DFT results

formula & system & theory & remark & log10 of the prefactor of the reaction from the adsorbed state in s⁻¹ (400 °C) & log10 of the rate constant of the reaction from the adsorbed state in s⁻¹ (400 °C) \\
\hline
bare W(110) slab & reaction WF6 → WF5* + F* at a full inhibitor layer of bis(dimethylamino)dimethylsilane (bound by SiMe2(NMe2)2 → SiC4H12N* + C2H6N*; 1.3 per nm²), less one molecule per cell,, 1.48 nm² supercell, gas pressure 10 Pa & transition-state theory on r2SCAN+rVV10 & not checked against measurements; with estimated vibrations & 13.3 & 8.8 \\